Q: What does B3LYP-D4/C-PCM give for the third transition state in the aqueous cleavage of the Si-O bond of Si(OSiH3)F2-OSiH3 (a cluster model of SiO2) by water (3 further explicit waters, in pure water, associative path; at this point: H transfer)?
A: The interatomic distance r(Si-O) for the bond to the departing group is 1.816 angstrom and the modulus of the imaginary frequency ωi is 484 1/cm.

Task: estimate the B2GP-PLYP-D3(BJ)//ωB97X-D3(BJ) result for the gas-phase dissociative electron attachment e⁻ + MoFCl → MoCl + F⁻ (remark: not checked against measurements).
Answer: thermochemical onset at 0 K 1.75 eV

Q: What does scalar-relativistic PBE0 give for an isolated pair of neutral B and W atoms (lowest electronic state found, relative to the separate atoms) (remark: not checked against measurements; lacks spin-orbit coupling, which matters here)?
A: The energy relative to the separated atoms at R = 1.3 Å is 6.707 eV, the energy relative to the separated atoms at R = 1.4 Å is 2.632 eV, the energy relative to the separated atoms at R = 1.5 Å is 0.149 eV, the energy relative to the separated atoms at R = 1.6 Å is -1.308 eV and the energy relative to the separated atoms at R = 1.8 Å is -2.588 eV.

Q: What does B2GP-PLYP-D3(BJ)//ωB97X-D3(BJ) give for the gas-phase ion-pair formation e⁻ + SiMe3(nBu) → SiMe2(nBu)⁺ + CH3⁻ + e⁻ (remark: not checked against measurements)?
A: The thermochemical onset at 0 K is 9.65 eV.